Calculated properties

- CdHg2SSeTe (Imm2, no. 44): MS2 (remark: doubtful: it includes the strain energy of another functional's geometry) energy of mixing from Cd3SSeTe and Hg3SSeTe in the Imm2 structure -21.48 meV/atom